Simulation summary

a free-standing (001) film of 6 cation layers cut from polar orthorhombic (Pca21) HfO2, polar axis c, with 1 HCl taken up on each face per 26 Å² cell, faces named by its polarization as cut / r²SCAN+rVV10 (remark: not checked against measurements; the film left that phase as it relaxed, and what it became depends on the search) / percentage change from bulk in the separation of cation layers 1 and 2 (labelled from the positively polarised face): 3.3 % / percentage change from bulk in the separation of cation layers 2 and 3 (labelled from the positively polarised face): 2.8 % / percentage change from bulk in the separation of cation layers 3 and 4 (labelled from the positively polarised face): 2.7 % / percentage change from bulk in the separation of cation layers 4 and 5 (labelled from the positively polarised face): 2.5 % / percentage change from bulk in the separation of cation layers 5 and 6 (labelled from the positively polarised face): 1.0 %
reaction Mo((CH3)3CN)2(HN(CH3)2)(N(CH3)2)(NH)* → Mo((CH3)3CN)2(N(CH3)2)(NH)* + HN(CH3)2* on Mo/N-terminated β-Mo2N(001) / harmonic transition-state theory on RPBE//rev-vdW-DF2 / log₁₀ of the forward rate constant k<sub>f</sub> (s⁻¹) at 200 °C: 13.0 / log₁₀ of the forward rate constant k<sub>f</sub> (s⁻¹) at 300 °C: 13.1 / log₁₀ of the forward rate constant k<sub>f</sub> (s⁻¹) at 400 °C: 13.1
bare TiN(100) versus amorphous Al2O3 with 7.2 OH per nm², initial uptake of MoOCl4 after the inhibitor butanal (100 Pa; a full layer wherever it stays), precursor at 10 Pa / transition-state theory on r²SCAN+rVV10 (no better than guessing on published processes) (remark: this method missed its lab check on sticking probabilities; first steps on ideal surfaces, not a film's selectivity; one patch of a glass that a learned potential made; the limits are for a further step that takes 1 s or no time; the slab has a lower form; this approach missed its lab check on selectivity; uptake on Al2O3 is rough) / lower limit of log10(uptake rate on TiN(100) / uptake rate on Al<sub>2</sub>O<sub>3</sub>) at 250 °C: -7.4 / lower limit of log10(uptake rate on TiN(100) / uptake rate on Al<sub>2</sub>O<sub>3</sub>) at 400 °C: -10.0 / lower limit of log10(uptake rate on TiN(100) / uptake rate on Al<sub>2</sub>O<sub>3</sub>) at 550 °C: -11.6 / upper bound of the log10 uptake-rate ratio of TiN(100) to Al<sub>2</sub>O<sub>3</sub> at 250 °C: 0.0 / upper bound of the log10 uptake-rate ratio of TiN(100) to Al<sub>2</sub>O<sub>3</sub> at 400 °C: 0.0 / upper bound of the log10 uptake-rate ratio of TiN(100) to Al<sub>2</sub>O<sub>3</sub> at 550 °C: 0.0
B in place of one N atom 0.8 Å below the N-terminated ε-TaN(10-11) surface / rev-vdW-DF2 (remark: this method missed its lab check on pure metals) / substitution energy (B taken from gaseous BH3 minus 3/2 H2, N returned to gaseous NH3 minus 3/2 H2): 0.81 eV / energy of segregation from the corresponding site 4.8 Å deep to this site (negative if favorable): -0.20 eV
InP (F-43m), triaxial tension, σ<sub>1</sub> = σ<sub>2</sub> = σ<sub>3</sub> / r²SCAN / length of the most stretched In–P bond at 0% mean linear strain: 2.558 Å / length of the most stretched In–P bond at 0.8% mean linear strain: 2.578 Å / length of the most stretched In–P bond at 2% mean linear strain: 2.609 Å / length of the most stretched In–P bond at 4% mean linear strain: 2.660 Å / length of the most stretched In–P bond at 6% mean linear strain: 2.711 Å / length of the most stretched In–P bond at 8% mean linear strain: 2.762 Å
the gas-phase reaction Mo(acac)3 → Mo(CH3C(O)CHC(CH2)O)(acac)2 + H, acac: acetylacetonate / r²SCAN-D4//PBE0-D3(BJ) (remark: not checked against measurements) / ΔH<sub>rxn</sub> at 298 K: 328.4 kJ mol⁻¹
InGaZnO<sub>4</sub> (amorphous, low density, 4.75 g/cm³), O atom (bonded to 2 In and 2 Zn; 3.27 Å from the defect) at an O vacancy holding one H (charge +1; as H on metal; the missing O was bonded to 3 In; nearest metals In at 2.0 Å, In at 2.2 Å, In at 2.3 Å, Ga at 3.2 Å and Zn at 3.6 Å) / LAK on r²SCAN geometries (remark: such values missed their lab check; a learned potential made the glass) / ¹⁷O C_Q: -2.90 MHz
gaseous CS, name: carbon monosulfide / ωB97M-V//ωB97X-D3(BJ) / cation relaxation energy (E<sub>relaxed</sub> − E<sub>neutral</sub> geometry): -0.06 eV